DFT results

Li2MnSiO4 (Pmn21, #31) by HSE06 hybrid DFT -> calculated E_g^dir 4.95 eV
MgHF (Pmn21, #31) by HSE06 hybrid DFT -> calculated E_g^dir 6.38 eV, calculated energy gap including spin-orbit interaction 6.05 eV
Ca2BiPtO6 (P21/c) by HSE06 hybrid DFT -> calculated E_g^dir 1.04 eV
AgZrVO5 (C2/c, #15) by HSE06 hybrid DFT -> calculated E_g^dir 3.56 eV, calculated energy gap including spin-orbit interaction 3.42 eV